Simulation summary

Q: What does GGA-PBEsol give for ordered Al<sub>0.25</sub>Ga<sub>0.75</sub>N in Pm, No. 6?
A: The volume is 11 Å³ per atom.

Q: What does rev-vdW-DF2 give for W3MoS5Se3 in Pm (at 2 GPa)?
A: The lattice constant a is 5.534 Å, the lattice constant b is 3.200 Å, the lattice constant c is 12.39 Å, the density is 7.903 g/cm³, the mean distance to the nearest neighbour is 2.439 Å and the shortest distance from W to its first shell of neighbours is 2.398 Å.